Calculated properties

Formula; Symmetry; Method; Static relative permittivity
Mg2ScNbO6; R3, No. 146; DFT-r2SCAN; 19.5
TiGeO4; Cmmm, No. 65; r²SCAN+D3(BJ)-ATM; 51.6